Calculated properties

When the reaction SiH3CH3(g) → SiH3* + CH3* (dissociative adsorption) at two neighbouring rebonded atoms at a step's foot (bare Si and bare Si) on otherwise hydrogen-terminated Si(001) 2x1 surface with rebonded SB-type steps (A = 4.73 nm² per surface cell) is calculated with HSE06-D3(BJ)//r2SCAN+rVV10 (remark: not checked against measurements), the adsorption energy prior to reaction, negative for binding is -0.44 eV and the E_rxn (product vs. separated reactants) is -2.67 eV.